| Formula | Symmetry | System | Theory | Remark | Result |
|---|---|---|---|---|---|
| RuCoIr<sub>2</sub>Si<sub>2</sub> | #156 | - | r2SCAN-L | - | D(E) averaged from about 0.4 eV below to about 0.4 eV above E<sub>F</sub> 0.674 states/eV per atom |
| V4CdO10 | Amm2 | -0.75% uniaxial strain along [001] | SevenNet-0 (machine-learned potential) | - | E<sub>strained</sub> − E<sub>unstrained</sub> 0.110 meV atom⁻¹; uniaxial stress (tension positive) -0.304 GPa |
| Mg<sub>2</sub>CaBN<sub>3</sub> | #139 | - | DFT (LDA) | - | V/N 11.7 Å^3/atom |
| Ga<sub>2</sub>In<sub>3</sub>AsSb<sub>4</sub> | #160 | biaxially strained by +1% in the (0001) plane | DFT-r2SCAN | - | D(E) averaged from about 0.2 eV below to about 0.2 eV above E<sub>F</sub> 0.030 states/eV per atom; E<sub>strained</sub> − E<sub>unstrained</sub> 1.946 meV atom⁻¹; direction-averaged in-plane stress σ<sub>ip</sub> (positive for tension) 1.008 GPa |
| ScGe2 | Cmcm | - | AM05 | - | D(E) averaged from about 0.2 eV below to about 0.2 eV above E<sub>F</sub> 0.401 states/eV per atom |
| Cu<sub>4</sub>KRbCl<sub>4</sub>I<sub>2</sub> | #6 | - | SG4 | - | calculated lowest direct bandgap 2.115 eV |
| Ga<sub>4</sub>RhRu<sub>5</sub>Mn<sub>2</sub> | #8 | biaxially strained by +1% in the (010) plane | DFT-PBEsol | not the ground state | lattice parameter a 8.483 Å; lattice constant b 5.923 Å; cell length c 6.688 Å; density 10.39 g cm⁻³; average nearest-neighbor distance 2.547 Å; d<sub>min</sub>(Ru–first shell) 2.527 Å |
| PbAl<sub>5</sub>Ni<sub>6</sub> | #65 | - | DFT-HSE06 | - | calculated energy gap 0.00 eV |
| AlGa<sub>3</sub>PAs<sub>3</sub> | #156 | +2% biaxial strain in (10-10), no Poisson relaxation | r2SCAN+D3(BJ) | - | calculated lowest direct bandgap 1.109 eV |
| MoCrSi<sub>2</sub>C<sub>4</sub> | #156 | - | DFT-PBEsol | - | D(E) averaged from about 0.4 eV below to about 0.4 eV above E<sub>F</sub> 0.303 states/eV per atom; degree of spin polarisation around E<sub>F</sub> 15.23 %; maximum site-projected spin moment 1.862 μ_B |
| In<sub>3</sub>Al<sub>4</sub>As<sub>4</sub>Bi<sub>3</sub> | #160 | under 1 GPa pressure | DFT-PBEsol | - | V/N 28.3 Å^3/atom |
| WYO<sub>4</sub> | #65 | biaxially strained by +3% in the (010) plane | DFT-PBEsol | - | D(E) averaged from about 0.2 eV below to about 0.2 eV above E<sub>F</sub> 0.401 states/eV per atom; E<sub>strained</sub> − E<sub>unstrained</sub> 33.55 meV atom⁻¹; direction-averaged in-plane stress σ<sub>ip</sub> (positive for tension) 13.76 GPa |